chd* → cyclo[CH2CHCHCHCHCH]* + H* on Ir(111) with 5.8 CO nm⁻² preadsorbed, 1.03 nm² cell, chd: 1,3-cyclohexadiene by RPBE//rev-vdW-DF2 (remark: the layer rearranges into a higher form than its reference, and a lower one may exist; the reactant is unbound in this method, so this means little) -> E_a from the adsorbed reactant 0.74 eV
elimination of one N(CH3)2 ligand from surface-bound Al(N(CH3)2)2(cyclopentadienyl), leaving Al(N(CH3)2)(cyclopentadienyl)* and N(CH3)2* on the Al-terminated (100) face of NiAl by r²SCAN+rVV10//rev-vdW-DF2 (remark: the same calculation in rev-vdW-DF2 missed its lab check; an adsorbate's ring lies on the surface, and has nearly left its metal) -> E_a from the adsorbed reactant 0.87 eV
dissociation of adsorbed HCOOH into adsorbed HCOO and H on CH3-precovered Ru(0001) (5.9 CH3 per nm²), 1.02 nm² cell by rev-vdW-DF2 (remark: this method missed its lab check on clean surfaces' barriers) -> E_a from the adsorbed reactant 0.14 eV, reverse activation barrier from the separately adsorbed products 1.45 eV, change in apparent activation energy relative to the clean surface, both measured from the gas phase -0.04 eV
the reaction CH2NCH2* → CH2NCH* + H* on Al/Cu-terminated η2-CuAl(001) (axes b < c < a) by rev-vdW-DF2 (remark: this method missed its lab check; only an estimate, as no saddle converged) -> E_a from the adsorbed reactant 0.97 eV
the reaction MoO2I2* → MoOI2* + O* on Mo(110) precovered with 10.7 H per nm², 1.12 nm² cell by rev-vdW-DF2 (remark: this method missed its lab check on clean surfaces' barriers; it may split as it lands) -> E_a from the adsorbed reactant 0.25 eV
elementary step CHCHC* + * → C2H2* + C* on Rh(100) by optB88-vdW//rev-vdW-DF2 (remark: the same calculation in rev-vdW-DF2 missed its lab check) -> E_a from the adsorbed reactant 0.41 eV
reaction Ni(dmap)2* → Ni(CH3N(CH3)CH2C(CH3)O)(dmap)* + H* on Ni/Si-terminated NiSi(111) precovered with 1.3 dmap per nm², 1.54 nm² cell, dmap: 1-dimethylamino-2-propoxide by rev-vdW-DF2 (remark: this method missed its lab check on clean surfaces' barriers; the barrier may be far too high, as the path may not begin at the reactant's lowest pose) -> E_a from the adsorbed reactant 2.14 eV, E_TS relative to the gas-phase reactant -2.15 eV
cyclo[CH(SiCl2)CHCHCHCH]_ads → cyclo[CH(SiCl)CHCHCHCH]_ads + Cl_ads at the Si/Ti-terminated Ti5Si3(0001) surface by optB88-vdW//rev-vdW-DF2 (remark: the same calculation in rev-vdW-DF2 missed its lab check; the program warned about an electronic state; the path may rise further; only an estimate, as no saddle converged; the top lies below the separated reactants or products) -> E_a from the adsorbed reactant -0.15 eV
dissociation of adsorbed SiHCl3 into adsorbed SiCl3 and H on the Si-terminated C54-TiSi2(111) surface precovered with 3.7 N(CH3)2/nm², 1.36 nm² cell by optB88-vdW//rev-vdW-DF2 (remark: the same calculation in rev-vdW-DF2 missed its lab check on clean surfaces' barriers; the barrier may be too high, as the path starts above the reactants' lowest state; the layer rearranges into a higher form than its reference, and a lower one may exist; DFT didn't follow the whole path) -> E_a from the adsorbed reactant 1.03 eV, E_TS relative to the gas-phase reactant 0.50 eV
AlH3F* → AlH2F* + H* on Al/Ru-terminated RuAl(110) by r²SCAN+rVV10//rev-vdW-DF2 (remark: the same calculation in rev-vdW-DF2 missed its lab check; the barrier may be too low, as DFT didn't follow the whole path; the slab's lower magnetic state isn't used) -> E_a from the adsorbed reactant 0.07 eV
H transfer from adsorbed PH2 to the Mo/Si-terminated tetragonal MoSi2(110) surface to give PH* and H* by r²SCAN+rVV10//rev-vdW-DF2 (remark: the same calculation in rev-vdW-DF2 missed its lab check; the saddle is mainly another motion than the bond's breaking) -> E_a from the adsorbed reactant 0.65 eV
reaction Ni(Me-amd)* → Ni(CH3NC(CH3)NCH2)* + H* on Al-terminated Ni2Al3(10-11), Me-amd: N,N'-dimethylacetamidinate by RPBE//rev-vdW-DF2 (remark: the barrier may be too low, as DFT didn't follow the whole path) -> E_a from the adsorbed reactant 0.74 eV
the reaction CoCp(CO)2* → Co(cyclo[CCHCHCHCH])(CO)2* + H* on Si-terminated CoSi2(111) precovered with 3.4 (Cp) per nm², 1.49 nm² cell by rev-vdW-DF2 (remark: this method missed its lab check on clean surfaces' barriers; the barrier may be far too high, as the path may not begin at the reactant's lowest pose; the surface itself rearranges; the layer rearranges into a higher form than its reference, and a lower one may exist; the search may have missed a lower arrangement of the layer) -> E_a from the adsorbed reactant 1.87 eV, E_TS relative to the gas-phase reactant 1.23 eV
the reaction Hf(NH3)CpCl* → Hf(NH3)(Cp)* + Cl* on Hf/N-terminated HfN(100) by RPBE//rev-vdW-DF2 -> E_a from the adsorbed reactant 0.46 eV